| crystal | space group | method | remark | ΔEf [eV per atom] | observed |
|---|---|---|---|---|---|
| potassium barium titanium oxide KBaTi2O6 | Pmm2, orthorhombic | MACE-MPA-0 (machine-learned potential) | - | -2.81 | - |
| rubidium tin magnesium telluride Rb2SnMg2Te4 | C2/m, monoclinic | DFT (LDA) | doubtful: it includes the strain energy of another functional's geometry | -0.81 | - |
| intermetallic Cu3In | I4/mmm, tetragonal | optB88-vdW | - | 0.05 | - |
| intermetallic MgPt6Ag | Fm-3m, cubic | DFT (r2SCAN) | - | -0.30 | - |
| intermetallic BaZnGa2Al | I-4m2, tetragonal | optB88-vdW | doubtful: it includes the strain energy of another functional's geometry | -0.43 | - |
| B2NAs | Pmn21 | MS2 | doubtful: it includes the strain energy of another functional's geometry | 0.00 | - |
| barium zirconium nitride BaZrN2 | I-42d, tetragonal | mBEEF | - | -1.47 | - |
| Ga3CuAs2Se2 | P-4m2, tetragonal | hybrid DFT (HSE06) | - | -0.54 | - |
| Zr2ZnAl | Pmmm | SCAN | - | -0.41 | - |
| intermetallic YCuIn5 | P4/mmm, tetragonal | DFT (r2SCAN) | - | -0.30 | - |
| intermetallic V3Mn6Al2Ga | Immm, orthorhombic | r2SCAN+rVV10 | doubtful: it includes the strain energy of another functional's geometry | -0.38 | - |
| intermetallic ScLiZnAl | F-43m, cubic | hybrid DFT (HSE06) | - | -0.30 | - |
| LaSc2Si3 | P4/mmm | rMS-RPBEl | - | -0.46 | - |
| Sr2Pb4Te5S | C2/m | DFT (r2SCAN) | - | -1.04 | - |
| Li3AsO4 | I-42m | RPA@r2SCAN | - | -2.16 | Li3AsO4 (Pmn21): formation enthalpy -1702.4 kJ/mol (298 K) |
| magnesium aluminum selenide Mg2Al2Se5 | P-3m1, trigonal | DFT (LDA) | - | -1.07 | - |